Simulation summary

Q: What does DFT-PBEsol give for the (110) face of orthorhombic ordered SnS₁.₅Se₀.₅ (Imm2, #44) (film 15.7 angstroms in thickness)?
A: The ⟨dNN⟩ is 2.562 Å, the z_max − z_min of the slab's atomic positions is 13.86 Å and the closest atom–atom distance is 2.475 Å.